The band of the bend of OH bonded to Si (mixed with the antisymmetric Al-O stretch of OH bonded to Al; the lower in wavenumber of 2 such; one mode per cell) at the reacting site before the step Al-O-H* + Hf(NMe2)4 → Al-O-Hf(NMe2)3* + HNMe2 (earlier: AlMe3 monomer binds at O-H and loses Me as CH4, then H2O replaces the grafted group's Me with OH, releasing CH4 (twice)) on (101)-oriented alpha-cristobalite SiO₂ with 4.9 Q3 Si-OH surface sites per nm² (in-plane cell area of 1.6 nm²) was studied in r²SCAN+rVV10 (remark: such values missed their lab check in r2SCAN+rVV10; less sure, as it couples to atoms that were held), where its harmonic wavenumber equals 840 cm-1.